Simulation summary

Compound  Space group  System  Method  Remark  Result
ScAgGa  P-6m2  +1.5% uniaxial strain along [1-100], other dimensions held  DFT (PBEsol)  without LO-TO splitting  highest zone-center phonon frequency 210 cm-1
VAu  P4/nmm, No. 129  -  LDA (VWN)  -  net magnetic moment 0.16 μB/atom
Al4PAs3  P-4m2, No. 115  ε_biax = +3% in the (001) plane, all other strains zero  r2SCAN+D3(BJ)  -  calculated smallest direct gap 1.730 eV
ScGa2N3  Imm2  -  DFT (r2SCAN)  -  mean electron effective mass 0.30 m_e